First-principles data

NbTi3N4 in P4/mmm / PET-MAD-S 1.6 (machine-learned potential) / compression modulus 264 GPa
CoCuAl3 in P3m1 / r²SCAN / compression modulus 136 GPa
CsCl-type RhY / PBEsol / compression modulus 121 GPa
BeHgS2 in R3m / PET-OMat-S (machine-learned potential) / compression modulus 63 GPa